DFT results

harmonic transition-state theory on r²SCAN+rVV10//rev-vdW-DF2 run on MoO2Cl2(ads) → MoOCl2(ads) + O(ads) on tetragonal MoSi2(112) (Si termination, Si precoverage 16.9 nm⁻²), 1.24 nm² surface supercell (remark: the same calculation in rev-vdW-DF2 missed its lab check on clean surfaces' barriers; the surface itself rearranges; the layer rearranges into a lower form than its reference; the layer has a lower arrangement that the search missed; the saddle has no imaginary mode on a rigid slab; counts from the reactant's rearranged layer; the top may be too high, as its layer is in a higher form than the reactant's; the saddle is mainly another motion than the bond's breaking; may be too fast, as any rise to the separated fragments isn't counted; further bonds break past the saddle) finished: log10 of the forward rate constant in s⁻¹ at 200 °C = 10.5, log10 of the forward rate constant in s⁻¹ at 300 °C = 10.6, log10 of the forward rate constant in s⁻¹ at 400 °C = 10.7
harmonic transition-state theory on rev-vdW-DF2 run on reaction Ru(acac)3* + O* → Ru(acac)2* + CH3C(O)2CHC(CH3)O* on Ru(0001), acac: acetylacetonate (remark: this method missed its lab check on barriers; an adsorbed state has a lower form, perhaps behind a barrier; the saddle is only one stage's, and another may be higher; a lower minimum lies just before the saddle; DFT didn't follow the whole path) finished: log10 of the forward rate constant in s⁻¹ at 200 °C, per site at unit coverages = 2.1, log10 of the forward rate constant in s⁻¹ at 300 °C, per site at unit coverages = 3.9, log10 of the forward rate constant in s⁻¹ at 400 °C, per site at unit coverages = 5.2
harmonic transition-state theory on optB88-vdW//rev-vdW-DF2 run on the reaction Mo((CH3)3CN)2(N(CH3)2)2* → Mo(CH3C(CH2)(CH3)N)((CH3)3CN)(N(CH3)2)2* + H* on Mo(110) precovered with 9.1 O per nm², 1.75 nm² cell (remark: the same calculation in rev-vdW-DF2 missed its lab check on clean surfaces' barriers; the layer rearranges into a higher form than its reference, and a lower one may exist; may be too fast, as any rise to the separated fragments isn't counted) finished: log10 of the forward rate constant in s⁻¹ at 200 °C = -0.2, log10 of the forward rate constant in s⁻¹ at 300 °C = 2.1, log10 of the forward rate constant in s⁻¹ at 400 °C = 3.7
harmonic transition-state theory on RPBE//rev-vdW-DF2 run on metal–ligand bond scission on Rh(111) (Rh(cyclo[CCHCHCHCH])(cod)* → Rh(cod)* + cyclo[CCHCHCHCH]*), cod: 1,5-cyclooctadiene finished: log10 of the forward rate constant in s⁻¹ at 200 °C = 7.6, log10 of the forward rate constant in s⁻¹ at 300 °C = 8.6, log10 of the forward rate constant in s⁻¹ at 400 °C = 9.2, log10 of the reverse reaction rate per site in s⁻¹ at unit coverages and 300 °C = 10.8
harmonic transition-state theory on rev-vdW-DF2 run on SiH2CH3* → SiHCH3* + H* on Ni/Si-terminated NiSi(111) (remark: this method missed its lab check on barriers) finished: log10 of the forward rate constant in s⁻¹ at 200 °C = 8.7, log10 of the forward rate constant in s⁻¹ at 300 °C = 9.4, log10 of the forward rate constant in s⁻¹ at 400 °C = 9.9, log10 of the reverse reaction rate per site in s⁻¹ at unit coverages and 300 °C = 5.8
harmonic transition-state theory on r²SCAN+rVV10//rev-vdW-DF2 run on step TiHCl3* + H* → TiCl3* + H2* on the Al-terminated γ-TiAl(110) surface (remark: the same calculation in rev-vdW-DF2 missed its lab check on barriers; the saddle is only one stage's, and another may be higher; DFT didn't follow the whole path; the slab's lower magnetic state isn't used) finished: log10 of the forward rate constant in s⁻¹ at 200 °C, per site at unit coverages = -2.6, log10 of the forward rate constant in s⁻¹ at 300 °C, per site at unit coverages = 0.3, log10 of the forward rate constant in s⁻¹ at 400 °C, per site at unit coverages = 2.2
harmonic transition-state theory on optB88-vdW//rev-vdW-DF2 run on CH3CHC* dissociation to CH2CHC* + H* at the (211) surface of iridium (remark: the same calculation in rev-vdW-DF2 missed its lab check on barriers) finished: log10 of the forward rate constant in s⁻¹ at 200 °C = 7.4, log10 of the forward rate constant in s⁻¹ at 300 °C = 8.3, log10 of the forward rate constant in s⁻¹ at 400 °C = 8.9, log10 of the reverse reaction rate per site in s⁻¹ at unit coverages and 300 °C = 4.0
harmonic transition-state theory on rev-vdW-DF2 run on *Al(N(CH3)2)3 + *CuI → *Al(N(CH3)2)3I + *Cu over θ-CuAl2(001) (Al-terminated) (remark: this method missed its lab check on barriers; the saddle is only one stage's, and another may be higher; DFT didn't follow the whole path) finished: log10 of the forward rate constant in s⁻¹ at 200 °C, per site at unit coverages = -2.1, log10 of the forward rate constant in s⁻¹ at 300 °C, per site at unit coverages = 0.3, log10 of the forward rate constant in s⁻¹ at 400 °C, per site at unit coverages = 2.0
harmonic transition-state theory on rev-vdW-DF2 run on HN(CH3)2* dissociation to CH3NHCH2* + H* at the (111) surface of nickel (remark: this method missed its lab check on barriers) finished: log10 of the forward rate constant in s⁻¹ at 200 °C = 5.3, log10 of the forward rate constant in s⁻¹ at 300 °C = 6.6, log10 of the forward rate constant in s⁻¹ at 400 °C = 7.5, log10 of the reverse reaction rate per site in s⁻¹ at unit coverages and 300 °C = 5.6, log10 of the reactive sticking probability at 300 °C = -0.8
harmonic transition-state theory on rev-vdW-DF2 run on CH2CHCH(a) → C2H2(a) + CH2(a) at the Si-terminated NiSi2(111) surface (remark: this method missed its lab check on barriers) finished: log10 of the forward rate constant in s⁻¹ at 200 °C = -7.1, log10 of the forward rate constant in s⁻¹ at 300 °C = -3.6, log10 of the forward rate constant in s⁻¹ at 400 °C = -1.1, log10 of the reverse reaction rate per site in s⁻¹ at unit coverages and 300 °C = 4.6
harmonic transition-state theory on rev-vdW-DF2 run on TaN(10-11) surface reaction Ta(NH)Cl5* → Ta(NH)Cl4* + Cl* (ε phase, N-terminated slab) (remark: this method missed its lab check on barriers) finished: log10 of the forward rate constant in s⁻¹ at 200 °C = 12.0, log10 of the forward rate constant in s⁻¹ at 300 °C = 12.1, log10 of the forward rate constant in s⁻¹ at 400 °C = 12.2
harmonic transition-state theory on RPBE//rev-vdW-DF2 run on surface step N2H4* + Br* → NH2NH* + HBr* on the N/Ti-terminated (100) face of TiN (remark: freeing the products takes more than this barrier; a lower minimum lies just before the saddle; only an estimate, as no saddle converged; a reactant or product has no intact minimum) finished: log10 of the forward rate constant in s⁻¹ at 200 °C, per site at unit coverages = -0.3, log10 of the forward rate constant in s⁻¹ at 300 °C, per site at unit coverages = 2.2, log10 of the forward rate constant in s⁻¹ at 400 °C, per site at unit coverages = 4.0
harmonic transition-state theory on rev-vdW-DF2 run on the reaction Al(CH3)3Cl* + WCl5* → Al(CH3)2Cl* + W(CH3)Cl5* on W(110) (remark: this method missed its lab check on barriers; a bond is so stretched that an adsorbate may be little more than its pieces; the path may not begin at the reactant's pose; only an estimate, as no saddle converged) finished: log10 of the forward rate constant in s⁻¹ at 200 °C, per site at unit coverages = -19.0, log10 of the forward rate constant in s⁻¹ at 300 °C, per site at unit coverages = -13.2, log10 of the forward rate constant in s⁻¹ at 400 °C, per site at unit coverages = -9.2
harmonic transition-state theory on RPBE//rev-vdW-DF2 run on the reaction CHCC* → CCC* + H* on Si-terminated TaSi2(10-12) (remark: the surface itself rearranges) finished: log10 of the forward rate constant in s⁻¹ at 200 °C = 0.5, log10 of the forward rate constant in s⁻¹ at 300 °C = 2.7, log10 of the forward rate constant in s⁻¹ at 400 °C = 4.3, log10 of the reverse reaction rate per site in s⁻¹ at unit coverages and 300 °C = 5.2
harmonic transition-state theory on optB88-vdW//rev-vdW-DF2 run on elementary step *HCN → *CH + *N on the Si/Ti-terminated (131) facet of TiSi2 (C54 structure, a < b < c) (remark: the same calculation in rev-vdW-DF2 missed its lab check on barriers; the surface itself rearranges) finished: log10 of the forward rate constant in s⁻¹ at 200 °C = 6.0, log10 of the forward rate constant in s⁻¹ at 300 °C = 7.2, log10 of the forward rate constant in s⁻¹ at 400 °C = 8.1
harmonic transition-state theory on r²SCAN+rVV10//rev-vdW-DF2 run on the reaction Co(acac)* + H* → Co* + Hacac* on Si-terminated CoSi2(111), Hacac: acetylacetone (enol), acac: acetylacetonate (remark: the same calculation in rev-vdW-DF2 missed its lab check on barriers) finished: log10 of the forward rate constant in s⁻¹ at 200 °C, per site at unit coverages = 4.3, log10 of the forward rate constant in s⁻¹ at 300 °C, per site at unit coverages = 6.1, log10 of the forward rate constant in s⁻¹ at 400 °C, per site at unit coverages = 7.4, log10 of the reverse reaction rate per site in s⁻¹ at unit coverages and 300 °C = 9.4